DFT results

crystal	symmetry	case	theory	remark	result
AgScS2	P-4m2	-	r2SCAN+SOC	-	calculated direct band gap 2.665 eV
CuBiO4	Cmmm	-1% equibiaxial strain in (001)	hybrid DFT (HSE06)	without LO-TO splitting	highest phonon wavenumber at q = 0 (without LO–TO splitting) 734 cm-1